With revPBE, we obtain for Mo in Im-3m a DOS near EF (about ±0.2 eV) of 0.638 states/eV per atom and an average Fermi velocity of 7.591 10⁵ m/s.
Calculations on Sc3In2N5 in #139 (-0.75% biaxial strain in the (110) plane) with DFT-PBEsol yield a strain component in the direction normal to (110) of 0.534 %.